When ordered ZnSe₀.₂₅S₀.₇₅ (R3m, no. 160) is calculated with AMSET without the carriers' screening of phonons (r²SCAN's bands fitted to HSE06's, with spin-orbit coupling), the electron mobility at 900 K (AMSET) is 51 cm² V⁻¹ s⁻¹, the maximum n-type power factor at 900 K (AMSET) is 4.6 μW/(cm K²), the n-type Seebeck coefficient S (10¹⁹ cm⁻³, 900 K, AMSET) is -233 μV K⁻¹, the peak n-type ZT at 900 K with an assumed lattice thermal conductivity is 0.32, the electron mobility μe at 900 K along the second-highest-mobility axis (AMSET) is 52 cm² V⁻¹ s⁻¹ and the electron POP scattering rate at 900 K (undoped crystal) is 152.8 per ps.
We ran AMSET without the carriers' screening of phonons (r²SCAN's bands fitted to HSE06's, with spin-orbit coupling) on BaO₇Te₃ (P2₁/c, no. 14) and found that its electron mobility at 900 K (AMSET) is 0.0 cm² V⁻¹ s⁻¹, its maximum n-type power factor at 900 K (AMSET) is 1.0 μW/(cm K²), its n-type Seebeck coefficient S (10¹⁹ cm⁻³, 900 K, AMSET) is -536 μV K⁻¹, its peak n-type ZT at 900 K with an assumed lattice thermal conductivity is 0.09, its electron mobility μe at 900 K along the second-highest-mobility axis (AMSET) is 0.0 cm² V⁻¹ s⁻¹ and its electron POP scattering rate at 900 K (undoped crystal) is 1298.6 per ps.
When ordered GaSe₀.₇₅S₀.₂₅ (P6₃mc, no. 186) (temperature: 900, carriers: electrons, doping: 19) is calculated with AMSET, without screening, in r²SCAN with spin-orbit coupling, the electron mobility at 900 K (AMSET) is 23 cm² V⁻¹ s⁻¹, the n-type Seebeck coefficient S (10¹⁹ cm⁻³, 900 K, AMSET) is -477 μV K⁻¹ and the maximum n-type power factor at 900 K (AMSET) is 30.8 μW/(cm K²).
We ran AMSET without the carriers' screening of phonons (r²SCAN's bands fitted to HSE06's, with spin-orbit coupling) on La₃CuSnSe₇ (lanthanum copper tin selenide) (P6₃, no. 173) and found that its electron mobility at 900 K (AMSET) is 3 cm² V⁻¹ s⁻¹, its maximum n-type power factor at 900 K (AMSET) is 3.8 μW/(cm K²), its n-type Seebeck coefficient S (10¹⁹ cm⁻³, 900 K, AMSET) is -468 μV K⁻¹, its peak n-type ZT at 900 K with an assumed lattice thermal conductivity is 0.31, its electron mobility μe at 900 K along the second-highest-mobility axis (AMSET) is 2 cm² V⁻¹ s⁻¹ and its electron POP scattering rate at 900 K (undoped crystal) is 449.5 per ps.
When orthorhombic SiSr₂ is calculated with AMSET without the carriers' screening of phonons (r²SCAN's bands fitted to HSE06's, with spin-orbit coupling), the electron mobility at 900 K (AMSET) is 28 cm² V⁻¹ s⁻¹, the maximum n-type power factor at 900 K (AMSET) is 9.9 μW/(cm K²), the n-type Seebeck coefficient S (10¹⁹ cm⁻³, 900 K, AMSET) is -315 μV K⁻¹, the peak n-type ZT at 900 K with an assumed lattice thermal conductivity is 0.48, the electron mobility μe at 900 K along the second-highest-mobility axis (AMSET) is 16 cm² V⁻¹ s⁻¹ and the electron POP scattering rate at 900 K (undoped crystal) is 158.8 per ps.
We ran AMSET without the carriers' screening of phonons (r²SCAN's bands fitted to HSE06's, with spin-orbit coupling) on LiVO₃ (lithium vanadium oxide) (R3̄, no. 148) and found that its electron mobility at 900 K (AMSET) is 0.0 cm² V⁻¹ s⁻¹, its maximum n-type power factor at 900 K (AMSET) is 3.6 μW/(cm K²), its n-type Seebeck coefficient S (10¹⁹ cm⁻³, 900 K, AMSET) is -636 μV K⁻¹, its peak n-type ZT at 900 K with an assumed lattice thermal conductivity is 0.31, its electron mobility μe at 900 K along the second-highest-mobility axis (AMSET) is 1 cm² V⁻¹ s⁻¹ and its electron POP scattering rate at 900 K (undoped crystal) is 866.2 per ps.
When ScGaO₃ (scandium gallium oxide) (P6₃cm, no. 185) is calculated with AMSET without the carriers' screening of phonons (r²SCAN's bands fitted to HSE06's, with spin-orbit coupling), the electron mobility at 900 K (AMSET) is 10 cm² V⁻¹ s⁻¹, the maximum n-type power factor at 900 K (AMSET) is 2.5 μW/(cm K²), the n-type Seebeck coefficient S (10¹⁹ cm⁻³, 900 K, AMSET) is -299 μV K⁻¹, the peak n-type ZT at 900 K with an assumed lattice thermal conductivity is 0.18, the electron mobility μe at 900 K along the second-highest-mobility axis (AMSET) is 11 cm² V⁻¹ s⁻¹ and the electron POP scattering rate at 900 K (undoped crystal) is 356.0 per ps.
We ran AMSET without the carriers' screening of phonons (r²SCAN's bands fitted to HSE06's, with spin-orbit coupling) on BaCaSn (Pnma) (temperature: 900, bands: hse06, carriers: electrons, doping: 19) and found that its electron mobility at 900 K (AMSET) is 26 cm² V⁻¹ s⁻¹, its electron mobility μe at 900 K along the second-highest-mobility axis (AMSET) is 14 cm² V⁻¹ s⁻¹, its Fröhlich scattering fraction for electrons in the impurity-free crystal at 900 K is 94 %, its electron POP scattering rate at 900 K (undoped crystal) is 156.9 per ps, its electron drift mobility μ computed using AMSET at a carrier density of 10¹⁹ cm⁻³ and 900 K is 25 cm² V⁻¹ s⁻¹ and its n-type electrical conductivity from AMSET at a carrier density of 10¹⁹ cm⁻³ and T = 900 K is 44 S/cm.
We ran AMSET, without screening, in r²SCAN on Lu2UO6 (P321) (temperature: 900, carriers: electrons, doping: 19) and found that its electron mobility at 900 K (AMSET) is 0.0 cm² V⁻¹ s⁻¹, its n-type Seebeck coefficient S (10¹⁹ cm⁻³, 900 K, AMSET) is -638 μV K⁻¹ and its maximum n-type power factor at 900 K (AMSET) is 0.4 μW/(cm K²).
When Y₂ScN₃ (yttrium scandium nitride) (P3̄m1, no. 164) is calculated with AMSET without the carriers' screening of phonons (r²SCAN's bands fitted to HSE06's, with spin-orbit coupling), the electron mobility at 900 K (AMSET) is 39 cm² V⁻¹ s⁻¹, the maximum n-type power factor at 900 K (AMSET) is 21.5 μW/(cm K²), the n-type Seebeck coefficient S (10¹⁹ cm⁻³, 900 K, AMSET) is -362 μV K⁻¹, the peak n-type ZT at 900 K with an assumed lattice thermal conductivity is 0.95, the electron mobility μe at 900 K along the second-highest-mobility axis (AMSET) is 39 cm² V⁻¹ s⁻¹ and the electron POP scattering rate at 900 K (undoped crystal) is 163.8 per ps.
When Sb₃ScTe₆ (R3̄m, no. 166) (temperature: 900, carriers: electrons, doping: 19) is calculated with AMSET, without screening, in r²SCAN with spin-orbit coupling, the electron mobility at 900 K (AMSET) is 10 cm² V⁻¹ s⁻¹, the n-type Seebeck coefficient S (10¹⁹ cm⁻³, 900 K, AMSET) is -471 μV K⁻¹ and the maximum n-type power factor at 900 K (AMSET) is 16.5 μW/(cm K²).
We ran AMSET without the carriers' screening of phonons (r²SCAN's bands fitted to HSE06's, with spin-orbit coupling) on HgSiN2 (Pna21) and found that its electron mobility at 900 K (AMSET) is 18 cm² V⁻¹ s⁻¹, its maximum n-type power factor at 900 K (AMSET) is 3.8 μW/(cm K²), its n-type Seebeck coefficient S (10¹⁹ cm⁻³, 900 K, AMSET) is -294 μV K⁻¹, its peak n-type ZT at 900 K with an assumed lattice thermal conductivity is 0.27, its electron mobility μe at 900 K along the second-highest-mobility axis (AMSET) is 18 cm² V⁻¹ s⁻¹ and its electron POP scattering rate at 900 K (undoped crystal) is 259.0 per ps.